| crystal | space group | system | functional | minimum direct G0W0 band gap with spin-orbit coupling (HSE06 starting point) [eV] | G0W0+SOC offset of the lowest direct gap above the band gap (HSE06 starting point) [eV] |
|---|---|---|---|---|---|
| ZnGeO3 | C2/c | start: HSE06 | G₀W₀@HSE06 (with r²SCAN's spin-orbit coupling added) | 5.34 | 0.18 |
| rutile germanium oxide | - | start: HSE06 | G₀W₀@HSE06 (with r²SCAN's spin-orbit coupling added) | 4.83 | 0.00 |
| K3La2V3O12 | C2/c | start: HSE06 | G₀W₀@HSE06 (with r²SCAN's spin-orbit coupling added) | 6.47 | 0.02 |
| ZnInAsTe | Pmn2_1 | start: HSE06 | G₀W₀@HSE06 (with r²SCAN's spin-orbit coupling added) | 1.31 | 0.00 |